DFT results

Calculations on an m-Hf0.5Zr0.5O2 (011) slab in vacuum (P21/c, 8 cation layers) (Hf and Zr in alternate planes, with 3 NH3 taken up on each face per 38 Å² cell) with r²SCAN+rVV10 (remark: not checked against measurements; sensitive to the arrangement of H) yield a d_1,2 (cation layers numbered from the higher-E_vac surface) of 1.491 Å, a d_2,3 (cation layers numbered from the higher-E_vac surface) of 2.166 Å, a d_3,4 (cation layers numbered from the higher-E_vac surface) of 1.535 Å, a d_4,5 (cation layers numbered from the higher-E_vac surface) of 2.153 Å, a d_5,6 (cation layers numbered from the higher-E_vac surface) of 1.540 Å and a d_6,7 (cation layers numbered from the higher-E_vac surface) of 2.154 Å.

With r²SCAN+rVV10, we obtain for the 5-cation-layer CeO2(111) slab (fluorite, Fm-3m) in vacuum (with 3 × (O replaced by NH) on each face per 51 Å² cell) (remark: not checked against measurements) a vertical distance from cation layer 1 to cation layer 2, counted from the surface and averaged over the upper and lower faces of 3.124 Å and a vertical distance from cation layer 2 to cation layer 3, counted from the surface and averaged over the upper and lower faces of 3.134 Å.

With r²SCAN+rVV10, we obtain for a freestanding HfO2 membrane with (011) faces and 8 cation layers, derived from the polar oIII polymorph (Pca2_1) (polar axis c, with 3 × (O replaced by 2 F) on each face per 37 Å² cell) (remark: not checked against measurements) an out-of-plane distance between metal-ion layers 1 and 2, numbered from the positively poled face of 1.581 Å.

Calculations on a free-standing (110) film of 10 cation layers cut from zinc blende (F-43m) GaN (indexed on a 4.5 × 4.5 × 4.5 Å cell, 2×2 cell, with 3 HF taken up on each face per 57 Å² cell) with r²SCAN+rVV10 (remark: not checked against measurements) yield a vertical distance from cation layer 1 to cation layer 2, counted from the surface and averaged over the upper and lower faces of 1.536 Å, a vertical distance from cation layer 2 to cation layer 3, counted from the surface and averaged over the upper and lower faces of 1.604 Å, a vertical distance from cation layer 3 to cation layer 4, counted from the surface and averaged over the upper and lower faces of 1.584 Å, a vertical distance from cation layer 4 to cation layer 5, counted from the surface and averaged over the upper and lower faces of 1.592 Å and a vertical distance from cation layer 5 to cation layer 6, counted from the surface and averaged over the upper and lower faces of 1.589 Å.

With r²SCAN+rVV10, we obtain for a free-standing (100) slab of antipolar orthorhombic (Pbca) ZrO2 with 6 cation layers (indexed on a 10.1 × 5.3 × 5.1 Å cell, at -3% biaxial strain, bare) (remark: not checked against measurements; it may have no barrier to the lower form; only metastable) a d_1,2 (cation layers numbered from the higher-E_vac surface) of 2.694 Å, a d_2,3 (cation layers numbered from the higher-E_vac surface) of 2.771 Å, a d_3,4 (cation layers numbered from the higher-E_vac surface) of 2.405 Å, a d_4,5 (cation layers numbered from the higher-E_vac surface) of 2.757 Å and a d_5,6 (cation layers numbered from the higher-E_vac surface) of 2.640 Å.